Calculated properties

| Compound | Space group | System | Theory | Remark | Highest-frequency Γ mode without LO–TO splitting [1/cm] |
|---|---|---|---|---|---|
| Cu2SiS3 | Cmc21 | +1% uniaxial deformation along [100] | DFT (PBEsol) | without LO-TO splitting | 538 |
| CdSnSe2 | P4/mmm | on the lattice of CdHgSe2 | HSE06 hybrid DFT | without LO-TO splitting | 142 |
| Ni2B | I4/mcm | at 8 GPa | HSE12s | without LO-TO splitting | 480 |
| Sn2GeSi | P-6m2 | - | HSE06 hybrid DFT | without LO-TO splitting | 442 |
| Cu2Al3 | P-3m1 | - | HSE06 hybrid DFT | without LO-TO splitting | 347 |
| ZrHf2Mo | P4/mmm | - | PET-OMat-S (machine-learned potential) | without LO-TO splitting | 156 |
| InGa2TeSe2 | P3m1 | +3.6% biaxial (0001) strain at constant perpendicular cell length | r²SCAN+D3(BJ) | without LO-TO splitting | 277 |
| SrSnO3 | Imma | +4.5% shear strain between [001] and [100] | r2SCAN meta-GGA | without LO-TO splitting | 766 |